Calculated properties

Q: What does r2SCAN on r2SCAN+rVV10 geometries give for the reaction Si-C + HF → Si-F + H-C of one molecule with one Si-C bond in a-SiC:H with 42 at.% H (modeled as Si$_{40}$C$_{44}$H$_{60}$) (single typical site, bond length 1.95 Å, target Si coordination: 1 H and 3 C, leaving C coordination: 4 Si, angles to the bond at C: 108°, 109°, 110°) (remark: not checked against measurements; the glass is a bond-switching model)?
A: The pre-reactive complex energy relative to the separated reactants (free molecule and empty glass) is 0.00 eV.

Task: estimate the rev-vdW-DF2 on r2SCAN+rVV10 geometries result for one Kr atom in Al$_2$O$_3$ (amorphous) (bottleneck of one cell, ring = 5 Al + 5 O, d(bottleneck center–nearest atom) = 1.26 Å in the unperturbed host, guest–host d$_{min}$ = 2.41 Å for Kr···O) (remark: not checked against measurements; a learned potential made the glass; bonds of the glass change).
Answer: E$_a$ for permeation (highest transition state on the easiest route through the glass vs. the free gas) 6.26 eV and migration barrier from the lowest-energy site to the highest saddle point on the most favorable path through the glass 4.55 eV

Task: estimate the HSE06 result for an O atom (bonded to 2 Al at 1.77 to 1.94 Å, 1 Zr at 2.13 Å and 1 Hf at 2.33 Å; 0.1 Å into the amorphous Al2O3 from the interface) in a stack of orthorhombic Hf$_{0.5}$Zr$_{0.5}$O$_2$(100)/amorphous Al$_2$O$_3$ stack (remark: one small model of the interface; the alloy is an ordered stand-in).
Answer: O IAO charge (ground state) -0.85 e

Task: estimate the r²SCAN result for InGaZnO4 (R3m) with Ge on 25% of the In sites (3.1×10²¹ cm⁻³) (crystal with Ga and Zn in separate layers, periodic array of neutral dopants, at the undoped r2SCAN lattice, no spin-orbit coupling) (remark: not checked against measurements).
Answer: electron–dopant coupling strength (RMS matrix element × cell volume, Δk = 1.12 Å⁻¹, 2.69 eV from the CB edge) 19 eV Å³

Q: What does PBEsol ΔSCF on r2SCAN+rVV10 geometries give for a surface Mo atom (bonded to 10 Mo, and to O of the adsorbate; 0.1 Å above the adsorbate-free surface's top heavy atom; one of 2 alike) beside intact adsorbed butanal on Mo(110) (clean surface) (θ = 0.89 nm⁻²) (remark: its lab check passed, but had no case like this)?
A: The Mo 3d5/2 BE (vs. E$_F$, one-point calibration to experiment) is 227.86 eV and the ΔBE(Mo 3d5/2) vs. the substrate peak is -0.04 eV.

Task: estimate the transition-state theory on optB88-vdW//r2SCAN+rVV10 result for the reaction O-H* + MoO2Cl2 → O-MoO2Cl* + HCl at a full inhibitor layer of aniline (bound by aniline + OH* → C6H6N* + H2O; 2.7 per nm²) on a-TiO$_2$ (4.1 OH/nm²) (supercell area 1.46 nm², p$_{gas}$ = 10 Pa) (remark: not checked against measurements; one patch of a glass that a learned potential made; with estimated vibrations).
Answer: Arrhenius activation energy E$_a$ with the adsorbed state as initial state, T = 400 °C 0.48 eV, log10 k$_{fwd}$ (k$_{fwd}$ in s⁻¹, adsorbed reactant) at 400 °C 9.7, base-10 logarithm of the reverse rate coefficient in s⁻¹ at 400 °C 12.1, Arrhenius activation energy for desorption of the gaseous product at 400 °C 0.48 eV, log10[k$_{des}$(product) (s⁻¹)] at 400 °C 11.4 and decadic logarithm of the reaction probability per incident molecule at 400 °C 0.0

Task: estimate the vdW-DF2 result for AsH$_3$ adsorbed on the bare (111) facet of Pt (molecular adsorption, coverage 0.94 nm⁻²) (remark: the same calculation in r2SCAN+rVV10 missed its lab check; at best metastable, as a reacted form is lower in r2SCAN+rVV10).
Answer: adsorption energy (negative if bound) -0.88 eV

Task: estimate the ωB97M-V//PBE0-D3(BJ) in PySCF result for the gas-phase reaction Si(nPr)(OMe)3 + H2O → Si(nPr)(OH)(OMe)2 + MeOH (remark: not checked against measurements; the barrier from the reactants' complex may be much higher).
Answer: one-step barrier height in enthalpy at 298 K with respect to the free reactants 91.0 kJ mol⁻¹

Task: estimate the r2SCAN ΔSCF on r2SCAN+rVV10 geometries result for a surface Ga atom (bonded to 3 O, and to Cl of the adsorbate; 0.1 Å below the adsorbate-free surface's top heavy atom; one of 2 alike) beside the adsorbed product of the step HfCl4 → HfCl3* + Cl* on bare β-Ga2O3(010) (coverage 0.73 per nm²) (remark: its lab check passed, but had no case like this; the surface is metastable, as it has a lower form; its calibration, in a metal, may not carry over; the product may have lower forms).
Answer: Ga 2p3/2 XPS binding energy referred to the vacuum level of the surface before adsorption and calibrated to a single measured peak 1123.76 eV

Task: estimate the r2SCAN+rVV10//rev-vdW-DF2 result for the dissociation of adsorbed CH$_3$C(CH$_3$)N into adsorbed CH$_3$C(CH$_2$)N and H on the Al/Ni-terminated NiAl(110) surface (remark: the same calculation in rev-vdW-DF2 missed its lab check).
Answer: forward activation barrier from the adsorbed reactant 1.12 eV

Task: estimate the PBE0-D3(BJ)/SMD//B3LYP-D4 result for the aqueous reaction HF + [B(OH)3(OSiH3)]⁻ → [BF(OH)3]⁻ + SiH3(OH) (undissociated molecules at 1 mol/L in pure water, no explicit solvent) (remark: ωB97M-V favors borates' fluorination far too much, to judge by measurements; the continuum hydrates HF too weakly; continuum solvation is poor at so high a charge).
Answer: ΔG at 25 °C -49.7 kJ mol⁻¹

Q: What does r2SCAN+rVV10 give for the reaction MoF6 → MoF5* + F* at a full inhibitor layer of acetic acid (bound by AcOH + OH* → C2H3O2* + H2O; 3.4 per nm²) on a-SiO$_2$ (4.1 OH/nm²) (1.45 nm² periodic slab model) (remark: not checked against measurements; one patch of a glass that a learned potential made; the slab has a lower form)?
A: The energy change of reaction from isolated reactants to adsorbed products is -0.18 eV.